DFT results

DD-PBE0 on HSE06 geometries run on monoclinic ZrO2 (P21/c), F on O's site next to Y on Zr's site, charge -1, spin 1/2, on the O site with 3 Zr at a mean 2.09 Å, about C1 symmetry, nucleus: Zr with 7 O at 2.05 to 2.29 Å, 5.71 Å from the atom with the most spin (remark: not checked against measurements) finished: ⁹¹Zr quadrupole coupling constant C_Q = -24.9 MHz